DFT results

CsRb$_{3}$Cl$_{4}$ (P4/mmm, No. 123) by r²SCAN+rVV10 -> V/N 30.6 Å³ per atom
Ni2MnCl6 (P-31m) by r²SCAN+rVV10 -> volumetric mass density 3.45 g cm⁻³, energy relative to competing phases 9 meV atom⁻¹, cohesive energy E$_{c}$ 3.65 eV per atom
ThPb (P6$_{3}$/mmc, No. 194) by r²SCAN -> magnetization M 0.00 μB per atom
BeIn2Te4 (I-42m) by GGA-PBE -> V/N 37.7 Å³ per atom
Tl$_{2}$MnPdF$_{6}$ (P4/mmm, No. 123) by r²SCAN+U -> largest atom-resolved magnetic moment 4.13 μ_B, min(E$_{non}$-FM) − E$_{FM}$ -200 meV per magnetic atom
NaSrTc$_{2}$O$_{6}$ (I$\bar{4}$2m, No. 121) by r²SCAN -> V/N 11.8 Å³ per atom
VFe2B2 (Pmmn) by r²SCAN -> V/N 9.3 Å³ per atom
Be$_{2}$PN$_{3}$ (Imm2, No. 44) by GGA-PBE -> magnetization M 0.00 μB per atom
Mg$_{16}$NbAl$_{12}$ (I$\bar{4}$3m, No. 217) by r²SCAN -> formation energy -0.01 eV per atom
PbGeF$_{6}$ (R$\bar{3}$, No. 148) by r²SCAN -> volumetric mass density 6.50 g cm⁻³, energy relative to competing phases -77 meV atom⁻¹, cohesive energy E$_{c}$ 4.18 eV per atom
Mn2F5 (C2/c) by r²SCAN+rVV10 -> formation energy -2.89 eV per atom
RbLuI$_{4}$ (P2/c, No. 13) by HSEsol -> formation energy -1.54 eV per atom
V3As4O15 (Cm) by r²SCAN+U -> calculated minimum direct band gap 1.87 eV
K$_{4}$Ni$_{3}$FeO$_{8}$ (P2, No. 3) by r²SCAN+U -> volumetric mass density 3.72 g cm⁻³
cesium tetrathiotungstate (Ama2, No. 40) by r²SCAN+rVV10 -> formation energy -1.15 eV per atom
Rb$_{3}$CuSnO$_{5}$ (P2$_{1}$/m, No. 11) by HSE -> calculated minimum direct band gap 3.00 eV